Computed values

Crystal, Case, Theory, Remark, g(E_F) [states/(eV atom)], Energy above the Pnma crystal [eV/atom]
PdSi in the amorphous state, melt-and-quench method, LDA on PBEsol geometries, a learned potential made the glass, 0.34, 0.198